Computed values

At the PBEsol level, MgLaCu (P4/nmm, no. 129) shows a formation energy of -0.09 eV per atom.
According to TPSS, K2SnBr4 (C2/m, no. 12) (remark: doubtful: it includes the strain energy of another functional's geometry) has a formation energy of -1.43 eV per atom.